DFT-PBEsol gives the band of the antisymmetric C-H stretch of CH3 bonded to two Al (the lower in wavenumber of 2 such; one mode per cell) at the reacting site after the step O-SiMe3* + Al2Me6 → O-Al2Me5* + SiMe4 (earlier: SiMe3(NMe2) binds at O-H and loses NMe2 as HNMe2) on hydroxylated α-cristobalite SiO₂(101) (single silanols, 4.9 OH/nm²) (simulation cell of 1.6 nm²) (remark: not checked against measurements; the product may have lower forms; rough, from few k-points) a total in-plane IR intensity per cell (both components added) of 0.7 km/mol.